Computed values

| crystal | symmetry | case | method | remark | result |
|---|---|---|---|---|---|
| kotulskite (PdTe) | P63/mmc | - | PBE | - | net magnetization 0.00 μ_B/atom |
| Na₄SnSb₃ | Amm2 | - | r2SCAN+rVV10 | - | transparency bandwidth above the lowest plasmon energy 1.86 eV; width of the energy window where the principal components of Re ε differ in sign 1.20 eV; C* (CIE L*C*h) 5; L* 78; redness (a*) 0.00; CIELAB yellow-blue coordinate b* -5 |
| Li2SnS2 | P-3m1 | - | r²SCAN | - | ΔHf -1.02 eV/atom |
| Cs₃Mn₂GeCl₉ | Amm2 | - | r2SCAN+rVV10 | or more | largest principal effective mass of holes 50 mₑ |
| Na₂BeI₄ | Pnma | - | r2SCAN+rVV10 | - | net magnetization 0.00 μ_B/atom |
| CaPbTeO₆ | P312 | - | HSE06 | - | calculated smallest valence-to-conduction band separation at the same k-point 3.67 eV; ρ 6.19 g/cm³; energy above the convex hull of competing phases 6 meV/atom |
| Li₃Al₂Nb₃O₁₂ | R3 | gap: HSE06, wavelength: 589, thickness: 500 | r2SCAN with independent particles and HSE06's gap | - | variation of the optical absorption onset with polarisation 0.28 eV; linear absorption coefficient at a wavelength of 589 nm 0.00 per μm; independent-particle electronic dielectric constant 4.44; Abbe number 26.4 |
| Li₆SrIr₃ | P-62m | - | r²SCAN | - | calculated VBM–CBM gap 0.00 eV |